First-principles data

Crystal; Symmetry; System; Theory; Remark; Result
IrGaO4; I4_1md; -; LDA; doubtful: it includes the strain energy of another functional's geometry; E_form -1.57 eV per atom
TiNbMn4; P-3m1; -; MACE-MPA-0 (machine-learned potential); -; "arithmetic mean of the Voigt and Reuss shear moduli 57.32 GPa; modulus of elasticity (Hill average) 155.5 GPa; elastic stiffness constant C11 273.6 GPa; elastic stiffness constant C12 157.4 GPa; elastic stiffness constant C13 127.0 GPa; elastic stiffness constant C33 260.3 GPa"
LuSc3Nb4Si4; I4mm; -; HSE03; -; calculated band gap 0.00 eV
SbSeO; C2; nanosheet, thickness of 2 layers; HSE06+D3(BJ); -; conduction band minimum below the vacuum level 3.46 eV
double perovskite In2MnNiO6; -; (010) face, film thickness 5.3 Å; HSE; doubtful: two programs disagree under PBEsol; total magnetic moment per atom 0.50 μB per atom
CaPt3Al2; P6/mmm; -; r²SCAN; -; cell volume per atom 17.6 A^3/atom
Nb2AgF12; P-1; nanosheet, layer number N = 1; HSE06+D3(BJ); doubtful: it includes the strain energy of another functional's geometry; E_form -2.67 eV per atom
Ge5Si; P2_1/m; (100) face, H-terminated 13.8 Å slab; r²SCAN+SOC; -; calculated min. direct gap 1.239 eV
LaYSbBi; R3m; Se substituting for Sb, 1 in 7; GGA-PBEsol; doubtful; substitutional energy -1.57 eV
Ga6AlSb7; Cm; V_Sb^{0} (site 2 of 7), 42-atom supercell, referenced to the pure elements; SevenNet-0+D3(BJ) (machine-learned potential); -; defect formation energy 1.94 eV
Y8GaGe3Te4; R-3m; As_Ge, on 1 of 6 sublattice sites; r²SCAN; -; "lattice constant a 8.471 Å; unit-cell edge length c 21.41 Å; doped-site bond distance d_avg, averaged over the 6 nearest neighbours 2.921 Å; change in average atomic volume -0.190 %"
CdSnAsSb; Cc; (010) face, film thickness 17.9 Å; r²SCAN+D3(BJ)-ATM; -; surface energy σ 0.58 J/m^2